crystal, case, functional, mean bond length from La to the ligand's carboxyl O [Å], mean bond length from La to water [Å], number of hydrogen bonds donated to the outer waters, number of hydrogen bonds accepted from the outer waters
La(C2HO4)(H2O)7²⁺ (aq), "capped square antiprismatic, singlet, ligand bound by 2 carboxyl O, protonated at carboxyl O; ligand, in any protonation state: oxalate", B3LYP-D4/C-PCM with 12 explicit outer waters, 2.659, 2.674, 12, 6